Simulation summary

We ran N12 on Cr2InS4 [I41/amd] and found that its density of states within about 0.4 eV of the Fermi level is 0.561 states/eV per atom, its spin polarisation near the Fermi level is -40.18 % and its largest spin moment on one atom is 2.515 μB.
When a (100) slab of CsThS2F [P21/m] (film 7.9 angstroms in thickness) is calculated with SCAN, the calculated smallest direct gap is 3.507 eV.
In experiments on bulk MoIr (Pmma), the band gap is 0 eV (a metal, no gap). We ran r2SCAN+D3(BJ)-ATM on a (101) slab of MoIr [P4/mmm] (film 8.9 angstroms in thickness) and found that its calculated band gap is 0.00 eV.
We ran HISS on thortveitite-type Sc2Ge2O7 and found that its calculated widest gap near the Fermi level is 7.424 eV and its calculated gap between filled and empty levels is 7.424 eV.